{"compound": "amorphous InGaZnO4 (cooled at 270 K/ps)", "system": "O atom (bonded to 1 In and 2 Ga; to 2 In and 2 Ga without the defect; 2.45 Å from the defect) at interstitial H (charge -1; as a hydroxyl; nearest metals Zn at 2.4 Å, Ga at 2.4 Å, Ga at 2.8 Å, Ga at 3.4 Å and Ga at 3.6 Å)", "method": "DFT (r2SCAN)", "remark": "such values missed their lab check; a learned potential made the glass; metals trap two of the electrons, and in HSE06 such forms are almost never as stable as charge +1; includes a lasting rearrangement of the glass", "¹⁷O quadrupolar coupling constant C_Q [MHz]": 3.83, "asymmetry ηQ of the quadrupole coupling tensor": 0.44}
{"compound": "molecular N2 trapped interstitially in an amorphous In/Ga/Zn oxide, In:Ga:Zn = 1:1:2", "system": "electron chemical potential at the CBM, N2 gas reservoir", "method": "HISS", "remark": "a learned potential made the glass; not checked against measurements; without dispersion", "site-to-site standard deviation of the formation energy E_f in the 0 charge state (sites beside voids) [eV]": 0.48}
{"compound": "AlN (wurtzite), Y content 16.7% of cation sites", "system": "(0001) film under +1% biaxial strain, one quasirandom Al40Y8N48 supercell, lowest of the unconstrained polarization-reversal paths found, 48 f.u. reversed", "method": "HSE06 on r²SCAN+rVV10 geometries", "remark": "not checked against measurements", "switching barrier Eb [meV per formula unit]": 58.5}
{"compound": "180° wall with an (010) wall plane in the polar o-phase (Pca2_1) of HfO2", "system": "wall model: tetragonal pattern reversed, polar layers in register (local Pbca symmetry), ε_biaxial = +2% across the polar axis", "method": "HSE06 on r²SCAN+rVV10 geometries", "remark": "not checked against measurements", "theoretical band-gap energy (of a single domain, on the supercell's k-mesh) [eV]": 6.11, "theoretical band-gap energy (with the walls, on the supercell's k-mesh) [eV]": 5.96, "valence band maximum relative to that of a single domain [eV]": 0.00, "conduction band offset relative to a single domain [eV]": -0.15}
{"compound": "gas-phase reaction Mo(OEt)5 → Mo(OH)(OEt)4 + C2H4", "method": "PBE0-D3(BJ)", "remark": "not checked against measurements", "single-step enthalpy barrier at 298 K [kJ mol⁻¹]": 233.6, "single-step entropy of activation, ΔS‡, at 298 K and 1 bar [J/(mol K)]": -7}
{"compound": "gas-phase reaction Al(CH3CH(CH3)O)(CH3)2 → Al(CH3CHO)(CH3)2 + CH3", "method": "ωB97M-V//PBE0-D3(BJ)", "remark": "not checked against measurements", "ΔrH(298 K) [kJ mol⁻¹]": 356.4}
{"compound": "gas-phase reaction SeMe(NiPr2) → SeMe + NiPr2", "method": "PBE0-D3(BJ)", "remark": "not checked against measurements", "reaction enthalpy for bond cleavage at 298 K [kJ mol⁻¹]": 187.5, "reaction entropy at 298 K and 1 bar [J/(mol K)]": 184}
{"compound": "OSiO_ads → SiO_ads + O_ads on silicon-terminated TaSi2(10-12)", "method": "rev-vdW-DF2", "d(Si–O) at the transition state for the bond being cleaved [Å]": 2.32, "ν_imag of the transition state (magnitude, slab frozen) [cm^-1]": 182, "net adsorbate charge at the transition state from Bader analysis [e]": -2.11, "zero-point energy contribution to the forward activation barrier [eV]": -0.02}
{"compound": "organosilicate glass (SiCOH) with two methyl groups to three Si (modelled as Si27C18O45H54)", "system": "one CO molecule", "method": "transition-state theory on r²SCAN+rVV10", "remark": "not checked against measurements; the glass is a bond-switching model; uncertain by an order of magnitude or more; a real film may be far more permeable; in some cells a lower path may be missing, or the top is approximate, as no saddle converged, or one of the path's saddles is unconfirmed, so the barrier may be too low", "log10 of the permeability coefficient in mol/(m·s·Pa) at infinite dilution and 25 °C, median over 5 simulation cells": -17.8, "log10 of the permeability coefficient in mol/(m·s·Pa) at infinite dilution and 200 °C, median over 5 simulation cells": -16.6, "log10 of the permeability coefficient in mol/(m·s·Pa) at infinite dilution and 400 °C, median over 5 simulation cells": -16.0}
{"compound": "oxygen vacancy in 5:1:3 amorphous In-Ga-Zn oxide (In:Ga:Zn cation ratio)", "method": "HSE06 (relaxed in HSE06)", "remark": "a learned potential made the glass; probably too shallow; leaves out levels buried in the valence band; some of its traps are shallow in r2SCAN, and may ionise in a larger cell", "σ_sites of the occupied KS defect level, charge 0 [eV]": 0.30}
{"compound": "hydrogenated amorphous silicon, with 10% H (modelled as H12Si108)", "system": "one Ar atom, at one cell's lowest site, centred 2.19 Å from the nearest atom of the undisturbed glass, closest contact Ar to H 2.48 Å, at rest", "method": "r²SCAN+rVV10", "remark": "a learned potential made the glass", "Bader topological charge of Ar [e]": -0.05, "maximum atomic displacement of the glass [Å]": 0.30, "strain energy stored in the glass [eV]": 0.10}
{"compound": "the gas-phase reaction Zr(MeCp)(NMe2)3 → Zr(MeCp)(NMe2)2 + NMe2", "method": "PBE0-D3(BJ)", "remark": "not checked against measurements", "reaction enthalpy for bond cleavage at 298 K [kJ mol⁻¹]": 332.5, "reaction entropy at 298 K and 1 bar [J/(mol K)]": 197}
{"compound": "oxygen-vacancy–nitrogen complex near the interface of an amorphous Al2O3 film on amorphous In3GaZn2O8", "system": "z = 5.2 Å into amorphous Al2O3, with z = 0 at interface 1", "method": "HISS", "remark": "one site in one model; shallow levels aren't counted", "equilibrium charge state for EF = E_VBM of a-In3GaZn2O8 [e]": 1, "stable charge state at the CBM of amorphous In3GaZn2O8 [e]": -1}
{"compound": "(2×2)-O/Ru(0001) (0.25 ML, hcp hollow)", "system": "N atom (bonded to 2 C and Si; one of 3 alike) of intact adsorbed SiH(NMe2)3, areal coverage of 0.99 per square nanometer", "method": "RPBE ΔSCF on r²SCAN+rVV10 geometries", "remark": "not checked against measurements; at best metastable, as a reacted form is lower", "ΔEB(N 1s) relative to gas-phase 3DMAS (N bound to 2 C and Si), with Φ of the adsorbate-free surface added to the adsorbate's EB [eV]": 0.31}
{"compound": "substitutional Zn at the Ni site 0.2 Å below the Al/Ni-terminated NiAl(110) surface", "method": "BEEF-vdW on rescaled rev-vdW-DF2 geometries", "remark": "the same calculation in rev-vdW-DF2 missed its lab check on pure metals", "substitution energy of Zn for Ni relative to solid Zn and ferromagnetic bulk Ni [eV]": 0.43, "segregation energy E_seg with respect to the same type of site at a depth of 4.2 Å (negative if this site is favoured) [eV]": -1.12}
{"compound": "amorphous In-Ga-Zn oxide (In:Ga:Zn = 1:3:2)", "system": "Ga atom (bonded to 4 O; 2.83 Å from the defect) at an O vacancy (charge +2; the missing O was bonded to 3 Ga; nearest metals Ga at 2.3 Å, Ga at 2.6 Å, Ga at 2.8 Å, Ga at 2.8 Å and Zn at 2.9 Å)", "method": "HSE06 on r²SCAN geometries", "remark": "such values missed their lab check; a learned potential made the glass", "nuclear quadrupole coupling constant C_Q of ⁷¹Ga [MHz]": 26.7}
{"compound": "α-cristobalite SiO2(101) with 4.9 single silanols per nm²", "system": "reaction O-H* + SiMe3Cl + NH3 → O-SiMe3* + NH3·HCl (first ligand exchange), 1.63 nm² cell", "method": "RPBE//r²SCAN+rVV10", "remark": "not checked against measurements", "energy of co-adsorbing both molecules ahead of reaction (negative when bound) [eV]": -0.14, "E_rxn with the gaseous product still adsorbed, relative to the separated reactants [eV]": -0.29}
{"compound": "the gas-phase dissociative electron attachment e⁻ + Ru(O)H2 → Ru(O)H + H⁻", "method": "PBE0-D3(BJ)//ωB97X-D3(BJ)", "remark": "not checked against measurements", "thermodynamic threshold energy at 0 K [eV]": 2.07}
{"compound": "SiI2CH2CHCH2(ads) on the mixed Ni–Si termination of NiSi(010) (unit cell edges b < a < c)", "method": "rev-vdW-DF2", "shortest interfacial C–Si bond, adsorbate C to surface Si [Å]": 1.94, "shortest bond from adsorbate Si to surface Si [Å]": 2.32, "shortest interfacial I–Ni bond, adsorbate I to surface Ni [Å]": 2.67, "maximum C–C bond distance in the adsorbate [Å]": 1.54, "C–Si bond length in the adsorbate [Å]": 1.89, "maximum Si–I bond distance in the adsorbate [Å]": 2.56}
{"compound": "bare TiN(100) versus amorphous SiO2 with 4.1 OH per nm²", "system": "initial uptake of MoOF4 with no inhibitor, P_prec = 10 Pa", "method": "transition-state theory on r²SCAN+rVV10 (no better than guessing on published processes)", "remark": "this method missed its lab check on sticking probabilities; first steps on ideal surfaces, not a film's selectivity; one patch of a glass that a learned potential made; the slab has a lower form; this approach missed its lab check on selectivity; uptake on TiN(100) may be too high", "log10 of the uptake rate on TiN(100) over that on SiO2 at 250 °C": 0.0, "log10 of the uptake rate on TiN(100) over that on SiO2 at 400 °C": 0.5, "log10 of the uptake rate on TiN(100) over that on SiO2 at 550 °C": 1.1}
{"compound": "V_Se–V_Se (adjacent, opposite faces) in free-standing 1T-HfSe2 monolayer", "method": "hybrid DFT (HSE06)", "remark": "the spin is unsure; a carrier spreads over the cell; such sites, shapes and spins missed their lab check", "net magnetic moment from spin at q = +1 [Bohr magnetons]": 1, "net magnetic moment from spin at q = 0 [Bohr magnetons]": 4}
{"compound": "bare Si(100), with buckled dimers (p(2×2))", "system": "N atom (bonded to 2 H and C, and to Si of the surface) of intact adsorbed MeNH2, coverage 0.85 per nm²", "method": "PBEsol ΔSCF on r²SCAN+rVV10 geometries", "N 1s BE (vs. E_vac of the adsorbate-free surface, one-point calibration to experiment) [eV]": 406.48}
{"compound": "rutile TiO2 with 1 Ti replaced by Y and 1 by V in a supercell of 8 formula units", "system": "most stable ordering identified (Cm), optimized at zero stress", "method": "DFT-PBEsol", "remark": "not checked against measurements; functionals give different forms of the rutile cell", "lowest zone-centre optical mode frequency (24-atom cell, LO–TO splitting neglected) [cm^-1]": 52, "maximum zone-center optical frequency ω_max for the 24-atom cell excluding LO-TO splitting [cm^-1]": 853}
{"compound": "substitutional V on the W site next to a vacancy of Se in a freestanding 2H-WSe2 monolayer", "method": "rev-vdW-DF2", "remark": "a carrier spreads over the cell; such values missed their lab check", "(0/1-) charge transition level above the VBM [eV]": 0.43, "(0/1-) charge transition level below the CBM [eV]": 1.17, "(0/-1) transition level referenced to vacuum [eV]": -4.89}